First-principles data

According to BEEF-vdW, BaGaTaO5 in C2/c, no. 15 has a calculated widest gap near the Fermi level of 3.283 eV and a calculated gap between filled and empty levels of 3.283 eV.